reaction Ru(EtCp)(dmpd)(g) + CH3OH(g) → Ru(s) + Hdmpd(g) + EtCpH(g) + HCHO(g), EtCpH: 1-ethylcyclopentadiene, Hdmpd: 2,4-dimethyl-1,3-pentadiene, dmpd: 2,4-dimethylpentadienyl
functional: ωB97M(2) with measured sublimation enthalpies
remark: the same calculation in ωB97M-V missed its lab check
ΔH<sub>r</sub> at 298 K: 1.11 eV

CH<sub>2</sub>NCCH on Al/Cu-terminated θ-CuAl<sub>2</sub>(101)
functional: rev-vdW-DF2
adsorption zero-point energy difference, adsorbed minus free state: 0.06 eV
net Bader charge of the adsorbate: -1.52 e
ΔΦ<sub>ads</sub> at an area of 1.41 nm² per adsorbate: -0.41 eV
harmonic ν<sub>max</sub> of the adsorbate: 3057 cm-1

α-quartz SiO<sub>2</sub>(0001), F coverage 9.7 nm⁻², following replacement of 1.4 O nm⁻² with 2 F per replaced O, reaction O(surface) + 2 HF(g) → 2 F(surface) + H2O(g), A = 1.44 nm² per surface cell
functional: RPBE//r2SCAN+rVV10
remark: not checked against measurements
average ΔE of reaction over the coverage range from zero to the present coverage: -0.62 eV
average reaction energy from 0.7 per nm² to this coverage: -0.67 eV

amorphous In-Ga-Zn oxide (In:Ga:Zn = 1:2:1), Ga atom (bonded to 4 O at 1.82 to 1.93 Å) (the higher in coupling of 2 such), defect-free, quenched sample 7
functional: r2SCAN
remark: such values missed their lab check; a learned potential made the glass
C_Q (e²qQ/h) of ⁷¹Ga: 19.5 MHz
EFG asymmetry parameter η: 0.74

the reaction SiH2I2* → SiHI2* + H* on Si-terminated tetragonal MoSi2(112) precovered with 4.0 PF3 per nm², 1.24 nm² cell
functional: rev-vdW-DF2
remark: this method missed its lab check on clean surfaces' barriers; the layer has a lower arrangement that the search missed; the surface itself rearranges; the layer rearranges into a lower form than its reference; the search may have missed a lower arrangement of the layer; the clean surface was searched harder than the layer; only an estimate, as no saddle converged
TS energy shift, covered minus clean surface, gas-referenced: 1.03 eV

initially adsorbate-free Al(111) slab with Br added at an areal density of 1.2 nm⁻², recoil ejection of Br from the surface, kick along the outward normal to the Br atom, which has 1 Br-Al bond to the surface and is outermost, 0.83 nm² cell at 0 K, one trajectory after a recoil of 3.66 eV, the departing fragment being the kicked atoms with any ligands that hung on them, less any that have broken away
functional: r2SCAN molecular dynamics
maximum restoring force on the departing fragment: 2.03 eV/Å
upward displacement of the departing fragment at the peak retarding force: 2.09 Å

freestanding Hf<sub>0.5</sub>Zr<sub>0.5</sub>O<sub>2</sub> membrane with (-111) faces and 6 cation layers, derived from the monoclinic P21/c polymorph, Hf and Zr in alternate planes, with 2 H2O taken up on each face, doped with 1 La for Hf and 1 interstitial H per 44 Å² cell, dopants in the outermost cation layer at the face with the higher vacuum level before doping
functional: LDA on r2SCAN+rVV10 geometries
remark: not checked against measurements
E<sub>sol</sub> (from H<sub>2</sub>O and hexagonal La<sub>2</sub>O<sub>3</sub>, releasing m-HfO<sub>2</sub>): -0.869 eV per La

InSb (F-43m) with Ga on 3.12% of the In sites (4.5×10²⁰ cm⁻³), periodic array of neutral dopants, at the undoped r2SCAN+rVV10 lattice, no spin-orbit coupling
functional: HSE06 on r2SCAN geometries
remark: not checked against measurements
number of delocalized host-band carriers per dopant atom: 0.00
calculated undoped host band gap: 0.323 eV
calculated lowest unoccupied minus highest occupied band energy in the doped supercell over the k-point set: 0.282 eV